Computed values

## scandium hafnium tungsten nitride (Sc₁₂Hf₁₁WN₂₄) (P-3m1), (01-12) facet
the study of adsorption in HSE06 (starting from r2SCAN's structures) results
adsorption energy of H by HSE06: -0.67 eV
adsorption energy of N by HSE06: -1.03 eV
adsorption energy of H less that of N by HSE06: 0.35 eV

## hafnium titanium carbide (Hf₅TiC₆) (C2/m)
r²SCAN results
formation energy: -1.04 eV/atom

## LaCdAsSe (Pmmn), (102) facet
r2SCAN+rVV10 results
ionization energy: 4.74 eV

## Y2Ru3Ir (R-3m)
r²SCAN results
calculated band gap: 0.00 eV

## Ti₃C₂As (P6₃/mmc)
r²SCAN results
bulk modulus: 203 GPa

## BeAl₂GeN₄ (I-42m)
r²SCAN results
net magnetic moment: 0.00 μB/atom

## Nb₂Ga₂GeSi (Amm2)
r²SCAN results
volume: 15.8 Å³/atom

## lutetium copper oxide (LuCu₃O₆) (C2/m)
r²SCAN results
volume: 11.2 Å³/atom